DFT results

gaseous BF3(OH2)
functional: PBE0-D3(BJ)
d_min(B-F), central atom to ligand: 1.337 Å
longest center-to-ligand B-F distance: 1.352 Å
R(B-O), central atom-ligand: 1.777 Å
intrinsic atomic orbital charge on the central B: 0.96 e
Bader charge of the central B atom: 2.47 e